First-principles data

[r2SCAN+rVV10] cerium substituted for hafnium at the head-to-tail 90° domain wall on the (011) plane of HfO2 (space group Pca2_1), a twin that exchanges b and c, by the operation (a,c,b), charge 0, defect at (0, 0, 0) of the non-polar parent's cell, one defect per 74 Å² of wall: shortest cerium bond at the most stable domain-wall position = 2.13 angstrom, QTAIM (Bader) net charge of Ce at its lowest-energy position at the domain wall = 2.41 e, min. Ce bond length (preferred domain) = 2.11 angstrom, Ce Bader charge in the more stable domain = 2.41 e